Computed values

formula  symmetry  functional  cell volume per atom [Å^3/atom]
CuInPI  I212121  MACE-MPA-0 (machine-learned potential)  27.9